{"formula": "ordered Ba0.5Sr0.5PbO3", "sg": "No. 123", "xc": "PBE", "remark": "doubtful", "DOS within ~0.2 eV of E_F [states/eV per atom]": 0.147}
{"formula": "Hf2Hg", "sg": "No. 139", "xc": "r2SCAN", "DOS within ~0.2 eV of E_F [states/eV per atom]": 0.687, "Fermi-surface average of v_F [10⁵ m/s]": 3.987}